compound, system, functional, remark, Maxwellian electron-impact ionization rate coefficient at Te = 2 eV [m³/s], Maxwellian electron-impact ionization rate coefficient at Te = 3 eV [m³/s], Maxwellian electron-impact ionization rate coefficient at Te = 5 eV [m³/s], Maxwellian electron-impact ionization rate coefficient at Te = 10 eV [m³/s]
gaseous Mg(OH)(OEt), name: ethoxo(hydroxo)magnesium, binary-encounter-Bethe (BEB) theory on Hartree-Fock orbitals with an ωB97M-V threshold, not checked against measurements, 3.1e-16, 2.4e-15, 1.5e-14, 7.8e-14
gaseous MoCl(CO), name: carbonylchloromolybdenum, binary-encounter-Bethe (BEB) theory on Hartree-Fock orbitals with an ωB97M-V threshold, not checked against measurements; Hartree-Fock's electronic state may differ from DFT's, 4.4e-16, 3.1e-15, 1.8e-14, 8.3e-14
gaseous ZrF(OH)3, name: fluorotrihydroxozirconium, binary-encounter-Bethe (BEB) theory on Hartree-Fock orbitals with an ωB97M-V threshold, not checked against measurements; Hartree-Fock's electronic state may differ from DFT's, 6.8e-17, 8.3e-16, 7.4e-15, 4.9e-14
gaseous POI2, name: diiodooxophosphorus, binary-encounter-Bethe (BEB) theory on Hartree-Fock orbitals with an ωB97M-V threshold, not checked against measurements, 5e-16, 3.9e-15, 2.3e-14, 1.1e-13